DFT results

| compound | symmetry | case | theory | remark | metastable transition level above valence band (+8/+7) [eV] |
|---|---|---|---|---|---|
| monoclinic HfO2 | P21/c | S on O's site next to S on O's site | r2SCAN | the host may rearrange around S_O–S_O(+8); S_O–S_O(+8) may not be converged; a level of S_O–S_O may be missing | 0.36 |